Computed values

Calculations on the reaction CoCp(CO)2 → C7H4CoO2* + H* (by C-H scission; CoCp(CO)2 = dicarbonyl(cyclopentadienyl)cobalt) at a full inhibitor layer of (dimethylamino)trimethylsilane (bound by SiMe3(NMe2) → SiC5H14N* + ½ H2; 1.9 per nm²) on bare (0001) face of ruthenium (in-plane cell area 1.57 nm², pressure of the gas 10 Pa) with transition-state theory on rev-vdW-DF2//r²SCAN+rVV10 (remark: not checked against measurements; from a constrained structure, not a true saddle; the inhibitors move aside, over an unknown barrier; the rate leaves out the wait in a deeper state, so may be far too fast; the top may be a constrained point on the way into the layer; with estimated vibrations) yield a Arrhenius activation energy of the reaction from the adsorbed state (250 °C) of 0.98 eV, a log10 of the rate constant of the reaction from the adsorbed state in s⁻¹ (250 °C) of 2.5, a log10 of the reverse rate constant in s⁻¹ (250 °C) of -8.9 and a log10 of the reaction probability per collision (250 °C) of -12.5.
With r²SCAN+rVV10, we obtain for Mo(CO)6 adsorbed on α-cristobalite SiO2(101) with 2.4 OSiMe3 and 2.4 OH per nm² (coverage 0.61 per nm², intact) (remark: one of several forms of this termination) a shortest nonbonded distance from adsorbate O to surface H of 2.66 Å and a largest change in Mo-C bond length on adsorption of 0.013 Å.
Calculations on Si2H6/C54-TiSi2(111) (Si-terminated, Si precoverage 8.8 nm⁻²) (surface cell area 1.36 nm²) with rev-vdW-DF2 (remark: this method missed its lab check on clean surfaces) yield an adsorption energy (negative if bound) of -0.37 eV.
Calculations on the first transition state in the aqueous cleavage of the Ge-O bond of Ge(OH)3-OSiH3 (a cluster model of SiGe's oxide) by H2SO4 (3 further explicit waters, etchant at 1 mol/L, its parts already together, associative path; at this point: Ge-O forms and H transfer) with ωB97M-V/SMD//B3LYP-D4 yield a Ge-O Wiberg bond order (bond to the leaving group) of 0.66, an intrinsic atomic orbital charge on the central Ge of 1.76 e, an intrinsic atomic orbital charge on the leaving O of -1.00 e and a Ge-O Wiberg bond order (forming bond) of 0.34.
With LAK on r²SCAN geometries, we obtain for Sn-doped Si3Ge (P-4m2, 3.12% of Ge sites substituted, 3.8×10²⁰ cm⁻³) (ordered alloy, periodically repeated neutral dopants, lattice constants fixed at the undoped r2SCAN values, no SOC) (remark: not checked against measurements) a band velocity relative to the undoped band's (corrected for the array's band folding, conduction band, at the level that one electron per dopant would reach) of 1, a spectral weight kept by the unfolded band (conduction band, at the level that one electron per dopant would reach) of 100 %, a share of the band on Sn (conduction band, at the level that one electron per dopant would reach) of 1.3 % and a share of the band on the replaced atom before doping (conduction band, at the level that one electron per dopant would reach) of 1.3 %.
Calculations on the gas-phase reaction SnCl(NMe2)3 → Sn(NMe2)3 + Cl with PBE0-D3(BJ) yield a bond dissociation enthalpy at 298 K of 361.6 kJ/mol and a reaction entropy at 298 K and 1 bar of 136 J/(mol K).
Calculations on the elementary step Al(CH3)3I* + ScI2* → Al(CH3)2I* + Sc(CH3)I2* on Al/Sc-terminated Al3Sc(111) with harmonic transition-state theory on r²SCAN+rVV10//rev-vdW-DF2 (remark: the same calculation in rev-vdW-DF2 missed its lab check on barriers; the saddle is only one stage's, and another may be higher; DFT didn't follow the whole path) yield a log10 of the backward rate constant in s⁻¹ (300 °C, per site at unit coverages) of 5.4.
Calculations on a Ni atom occupying a B lattice site (Ni_{B}) in BN in F-43m, No. 216 (most stable geometry for each charge state) with r²SCAN (remark: not checked against measurements) yield a relaxation volume (charge +1, Fermi level at the valence band top) of 8.1 Å³, a relaxation volume (charge +1, Fermi level at the conduction band bottom) of 8.7 Å³, a slope of the formation energy with tensile biaxial strain in the (001) plane (charge +1, Fermi level at the valence band top) of -312 meV/%, a slope of the formation energy with tensile strain under uniaxial stress along [110] (charge +1, Fermi level at the valence band top, minimum over orientations) of -184 meV/% and a slope of the formation energy with tensile strain under uniaxial stress along [110] (charge +1, Fermi level at the valence band top, maximum over orientations) of -130 meV/%.
With LAK on r²SCAN geometries, we obtain for an In atom (bonded to 6 O; 3.56 Å from the defect) at interstitial H (charge -1; as H on metal; nearest metals In at 1.8 Å, In at 2.2 Å, In at 2.5 Å, In at 3.0 Å and In at 3.2 Å) in amorphous indium gallium oxide with an atomic In:Ga ratio of 2:1 (remark: such values missed their lab check, which had only other elements; a learned potential made the glass; usually not the lowest form at this charge; includes a lasting rearrangement of the glass) a quadrupole coupling C_Q of ¹¹⁵In of -395 MHz.
With HSE06, we obtain for Ru in an interstitial position (Ru_{i}) in m-HfO2 (charge -1, spin 1/2, about C1 symmetry, nucleus: Ru with 4 O at 2.04 to 2.28 Å and 5 Hf at 2.59 to 2.76 Å, part of the defect and with the most spin) (remark: not checked against measurements; this charge is never the stable one) a quadrupole coupling eQVzz/h of ¹⁰¹Ru of 207 MHz and a field-gradient asymmetry η of 0.70.
With r²SCAN+rVV10, we obtain for the etch step *Ga + *OH + HCl(g) → *Ga-Cl + H2O(g) (HCl turning OH into H2O, with its Cl going to Ga) on amorphous InGaZnO4 slab with an areal density of 6.9 OH per nm² (1.16 nm² surface cell) (remark: not checked against measurements; one patch of a glass that a learned potential made; the surface is metastable, as it has a lower form) an adsorption energy before reaction (negative if bound) of -0.48 eV, a reaction energy (from the separated reactants to the separated products) of -0.75 eV, a reaction energy (from the separated reactants to the adsorbed products, before desorption) of -1.45 eV and a desorption energy of the gaseous product of 0.70 eV.
With HSE06, we obtain for As on Si's site next to interstitial N in 4H-SiC in P63mc (4H polytype, charge +1, spin 1/2, on the quasi-cubic site of Si, about C1 symmetry, nucleus: N with 1 C at 1.35 Å and 2 Si at 1.70 to 1.72 Å, part of the defect, 1.35 Å from the atom with the most spin) an isotropic ¹⁴N hyperfine coupling a of -2.23 MHz, an axial ¹⁴N hyperfine coupling b (A∥ = a + 2b) of 5.05 MHz, a quadrupole coupling eQVzz/h of ¹⁴N of -3.43 MHz, a field-gradient asymmetry η of 0.25, a net spin on the atom (in its Voronoi cell) of 0.078 electrons and a net p spin on the atom (in its PAW sphere) of 0.046 electrons.
With r²SCAN, we obtain for an O atom (bonded to 1 In, 1 Ga and 2 Zn; 3.03 Å from the defect) at an O vacancy holding one H (charge -1; as H on metal; the missing O was bonded to 3 In and 1 Zn; nearest metals Zn at 1.8 Å, In at 2.2 Å, In at 2.7 Å, In at 2.8 Å and In at 3.4 Å) in amorphous In-Ga-Zn oxide (In:Ga:Zn = 2:1:1) (remark: not checked against measurements; a learned potential made the glass; it may ionize in a larger cell; metals trap two of the electrons, and in HSE06 such forms are almost never as stable as charge +1; without the cell's charged background, about 0.2 eV higher per unit of positive charge; with the core hole its sign may differ) an initial-state O 1s binding-energy shift (relative to its element's mean in the defect-free film) of 0.07 eV and an initial-state O 1s binding-energy shift (relative to the same atom without the defect) of 0.16 eV.
With ωB97M-V/SMD//B3LYP-D4, we obtain for the aqueous cleavage of the Si-Si bond of Si(SiH3)F2-SiH3 (a cluster model of silicon) by HO2⁻ (keeping its O-O bond) (3 further explicit waters, etchant at 1 mol/L, associative path) (remark: this method missed its lab check; the change with temperature is unreliable; rough, as its top isn't a saddle) a Gibbs energy barrier at 80 °C (largest rise from the reactants or any minimum reached first, even off the path) of 68.0 kJ/mol and a log10 of the Eyring rate per bond in s⁻¹ (80 °C, 1 mol/L of etchant) of 2.8.
With r²SCAN+rVV10//rev-vdW-DF2, we obtain for the reaction Rh(C2H4)2(Cp)* → Rh(C2H4)2* + (Cp)* on Si-terminated MnP-type RhSi(011) (axes b < a < c) (remark: this method puts whole depositions too far uphill) a reaction energy (each species adsorbed separately) of -1.79 eV.
With transition-state theory on optB88-vdW//r²SCAN+rVV10 (no better than guessing on published processes), we obtain for the initial uptake of bis(ethylbenzene)molybdenum after the inhibitor pyridine (100 Pa; a full layer wherever it stays) on pristine TiN(100) against an amorphous SiO2 surface carrying 4.1 OH groups per nm² (at 10 Pa precursor) (remark: r2SCAN+rVV10 missed its lab check on sticking probabilities; first steps on ideal surfaces, not a film's selectivity; one patch of a glass that a learned potential made; the limits are for a further step that takes 1 s or no time; the slab has a lower form; this approach missed its lab check on selectivity; uptake on SiO2 is rough; uptake on TiN(100) is rough) a lower limit of log10 of the uptake rate on TiN(100) over that on SiO2 (150 °C) of -26.2, a lower limit of log10 of the uptake rate on TiN(100) over that on SiO2 (250 °C) of -20.3, a lower limit of log10 of the uptake rate on TiN(100) over that on SiO2 (350 °C) of -17.0, a upper limit of log10 of the uptake rate on TiN(100) over that on SiO2 (150 °C) of -23.0, a upper limit of log10 of the uptake rate on TiN(100) over that on SiO2 (250 °C) of -16.0 and a upper limit of log10 of the uptake rate on TiN(100) over that on SiO2 (350 °C) of -11.2.